Task: estimate the LAK result for a stack of orthorhombic Hf0.5Zr0.5O2 between TiN(111) electrodes (int. 2) (remark: one small model of the interface; the same calculation in HSE06 failed its lab check).
Answer: n-type Schottky barrier height (metal Fermi level to oxide CBM) 0.54 eV

Task: estimate the HSE result for a TaN/a-Al2O3/TaN metal–insulator–metal (MIM) stack with (001) electrode faces (int. 1) (remark: one small model of the interface; this method failed its lab check).
Answer: n-type Schottky barrier height (metal Fermi level to oxide CBM) 0.67 eV

Task: estimate the GGA-PBEsol result for a stack of amorphous Al2O3 between Mo(110) electrodes (interface 2) (remark: one small model of the interface; the same calculation in HSE06 failed its lab check).
Answer: n-type Schottky barrier height (metal Fermi level to oxide CBM) 0.98 eV

Task: estimate the GGA-PBEsol result for a platinum-electrode MIM stack, Pt(111)/a-SiO2/Pt(111) (int. 1) (remark: one small model of the interface; the same calculation in HSE06 failed its lab check).
Answer: n-type Schottky barrier height (metal Fermi level to oxide CBM) 3.14 eV